crystal; symmetry; functional; remark; mean electron mass [m_e]
YPSe4; P-1; LDA; -; 0.63
MgCu2SiTe3S; Pc; PBEsol; -; 0.15
Sn2Ge6Se3STe4; Pm; PBEsol; doubtful: the gap is so narrow that the bands may be inverted; 0.17
half-Heusler ZrPdGe; -; LDA; -; 0.70
Ca3Y3P3TeS2; Cm; PBEsol; doubtful; 0.29
SnSi5N8; F-43m; LDA; -; 0.44
BaSr4Nb4O15; P3m1; r2SCAN; -; 0.91
MgPb7S8; C2/m; r2SCAN; -; 0.23